{"compound": "gaseous CClBr2I⁺", "system": "doublet, rearranged, cation of: dibromochloroiodomethane", "method": "ωB97X-D3(BJ)", "remark": "the ion is at best metastable", "r(C-Cl) [angstrom]": 1.710, "minimum interatomic separation between C and Br [angstrom]": 1.881, "r(C-I) [angstrom]": 2.152}
{"compound": "reactant complex for WCl5 + Si(OCH3)(OSiH3)3 → W(OSi(OSiH3)3)Cl4 + CH3Cl in the gas phase", "system": "doublet; second reactant: a molecular model of a methoxy group; surface modeled: silica", "method": "ωB97X-D3(BJ)", "r(C–Cl) for the bond made in the reaction [angstrom]": 3.22, "Mayer bond order (MBO) of the C–Cl bond created during the reaction": 0.00}
{"compound": "gaseous CCl3Br⁻", "system": "doublet, anion of: bromotrichloromethane", "method": "ωB97X-D3(BJ)", "central atom–ligand distance d(C–Cl) [angstrom]": 1.745, "r(C-Br) [angstrom]": 2.686, "Br–C–Cl interatomic angle [degrees]": 107, "θ_Cl-C-Cl [degrees]": 112}
{"compound": "gaseous ClCN", "system": "name: cyanogen chloride", "method": "ωB97X-D3(BJ)", "r(C-Cl) [angstrom]": 1.631, "r(C-N) [angstrom]": 1.150, "Cl–C–N interatomic angle [degrees]": 180}
{"compound": "gaseous CClBrI2", "system": "name: bromochlorodiiodomethane", "method": "ωB97X-D3(BJ)", "r(C-Cl) [angstrom]": 1.755, "r(C-Br) [angstrom]": 1.924, "central atom–ligand distance d(C–I) [angstrom]": 2.124, "Br–C–Cl interatomic angle [degrees]": 109, "Br–C–I interatomic angle [degrees]": 109, "Cl–C–I interatomic angle [degrees]": 110}
{"compound": "abstraction SiH2Cl2(g) + CH3(g) → SiH2Cl(g) + CH3Cl(g)", "method": "ωB97X-D3(BJ)", "d(C–Cl) of the new bond in the second product [angstrom]": 1.77, "second-product Mayer bond order for the newly created C–Cl bond": 0.97, "net charge on C in the second product from Hirshfeld population analysis [e]": -0.08}